| Formula | Space group | System | Method | Atomic volume [Å^3/atom] |
|---|---|---|---|---|
| Se4 Sn1 V1 | No. 164 | uniaxial strain ε = -0.75% along [11-20] | PBE+D3(BJ) | 22.3 |
| MgZnO2 | Cmmm | - | MACE-MPA-0 (machine-learned potential) | 12.8 |